First-principles data

S adsorbed on clean Mo(211), coverage 8.3 nm⁻², 0.97 nm^2 surface supercell by r²SCAN+rVV10 (remark: a rebuilt layer, which a real surface needn't reach; from a provisional projection; r2SCAN+rVV10's magnetism here may be an artefact) => mean ICOHP in the starting surface of the molybdenum–molybdenum back bonds that remain intact, surface Mo subsequently bonded to 2 added S -2.27 eV, avg. ICOHP (Mo–Mo back bonds, intact), after modification, surface Mo bound to 2 added S -1.98 eV